Computed values

formula & space group & theory & remark & result \\
\hline
tetragonal MnCo$_2$Ga$_4$ & P4/mmm & PBEsol & doubtful & c-axis length 5.734 angstrom \\
trigonal Co$_2$Al$_2$Ga & P$\bar{3}$m1 & SevenNet-l3i5 (machine-learned potential) & - & mean atomic volume 13.7 Å³ per atom \\